{"formula": "IrAl", "sg": "Pm3̄m, No. 221", "case": "hydrogen interstitial defect (Hᵢ), most stable site, H next to 2 Ir and 4 Al", "xc": "r2SCAN", "remark": "the real crystal is probably full of vacancies, unlike this ideal one", "Bader charge of H [e]": -0.28, "Bader volume of H [Å³]": 3.2}
{"formula": "IrSi", "sg": "Pnma, No. 62", "case": "V_Si–H complex, H next to 2 Ir", "xc": "r2SCAN", "Bader charge of H [e]": -0.08, "Bader volume of H [Å³]": 4.2}
{"formula": "an O vacancy holding one H in amorphous InGaZnO4 of low density (5.53 g/cm³)", "case": "charge 0, with H bonded to Zn at 1.61 Å, In at 2.13 Å, and 2.50 Å from the nearest O", "xc": "r2SCAN", "remark": "a learned potential made the glass", "Bader charge of H [e]": -0.45}
{"formula": "Ti₂CN", "sg": "I4₁/amd, No. 141", "case": "V_N–H complex, H next to 6 Ti", "xc": "r2SCAN", "Bader charge of H [e]": -0.74, "Bader volume of H [Å³]": 7.5}
{"formula": "one H atom captured in an O vacancy in a-InGaZnO_x (In:Ga:Zn = 4:1:1)", "case": "charge 0, with H bonded to In at 1.80 Å, In at 2.35 Å, and 2.66 Å from the nearest O", "xc": "r2SCAN", "remark": "a learned potential made the glass", "Bader charge of H [e]": -0.43}
{"formula": "Si₃N₄", "sg": "P6₃/m, No. 176", "case": "decohesion at a (101̄0) layer of interstitial hydrogen atoms, β-Si3N4-type structure, 9.06 H per nm² or 2 per primitive cell of the plane, neutral cell, cut between atomic planes 1.24 Å apart, with Si outermost on both sides, with H on the relaxed surface after cleaving", "xc": "r2SCAN", "Bader charge of H (the lower of its 2 distinct values) [e]": -0.69, "Bader charge of H (the higher of its 2 distinct values) [e]": 0.44, "shortest H-N distance [Å]": 1.01, "height of H above the outermost host atom (the lower of its 2 distinct values) [Å]": 0.38, "height of H above the outermost host atom (the higher of its 2 distinct values) [Å]": 1.47, "shortest H-Si distance [Å]": 1.48}
{"formula": "TaN", "sg": "P-62m", "case": "H migration by the interstitial mechanism, at the highest saddle for diffusion in three dimensions, H next to 1 N, host N displaced off the lattice sites", "xc": "r2SCAN", "Bader charge of H [e]": 0.16, "Bader volume of H [Å³]": 1.8}
{"formula": "Cu", "sg": "Fm-3m", "case": "interstitial H at the intrinsic stacking fault on (111)", "xc": "r2SCAN", "Bader charge of H (on the lowest site in the fault) [e]": -0.28, "distance from H to its nearest atom (on the lowest site in the fault) [Å]": 1.83, "Bader charge of H (far from the fault) [e]": -0.28, "distance from H to its nearest atom (far from the fault) [Å]": 1.827, "relaxation volume (far from the fault) [Å³]": 2.8}
{"formula": "H interstitial in amorphous In-Ga-Zn-O (In:Ga:Zn = 1:3:6)", "case": "charge 0, with H bonded to Zn at 1.70 Å, In at 2.30 Å, and 2.31 Å from the nearest O", "xc": "r2SCAN", "remark": "a learned potential made the glass", "Bader charge of H [e]": -0.20}
{"formula": "RhSi", "sg": "Pnma", "case": "H trapped at a vacancy of Rh, H next to 1 Rh and 1 Si", "xc": "r2SCAN", "Bader charge of H [e]": -0.38, "Bader volume of H [Å³]": 5.2}
{"formula": "one H atom captured in an O vacancy in a-InGaZnO_x (In:Ga:Zn = 1:4:1)", "case": "charge 0, with H bonded to Ga at 1.74 Å, Ga at 1.81 Å, and 2.44 Å from the nearest O", "xc": "r2SCAN", "remark": "a learned potential made the glass", "Bader charge of H [e]": -0.48}
{"formula": "an O vacancy holding one H in amorphous In-Ga-Zn oxide (In:Ga:Zn = 2:1:1)", "case": "charge 0, with H bonded to Ga at 1.78 Å, Zn at 1.80 Å, In at 2.23 Å, and 2.67 Å from the nearest O", "xc": "r2SCAN", "remark": "a learned potential made the glass", "Bader charge of H [e]": -0.46}